Calculated properties

Rb2ZnPo2 (Ibam), gallium-for-zinc substitution, sublattice concentration 1/6 | SOGGA (remark: doubtful: it includes the strain energy of another functional's geometry) | substitution energy: 0.68 eV
Mo6CoPt (P4/mmm) | DFT (r2SCAN) | lattice constant a: 3.916 Å | lattice constant c: 7.721 Å
ScRhAs (P31m), phosphorus-for-arsenic substitution (next to 6 Rh and 3 Sc), sublattice concentration 1/9 | DFT-PBEsol | density of states within about 0.4 eV of the Fermi level: 0.655 states/eV per atom
RhCu4Zn5 (P4/mmm) | MACE-MPA-0 (machine-learned potential) | energy of formation: -0.17 eV per atom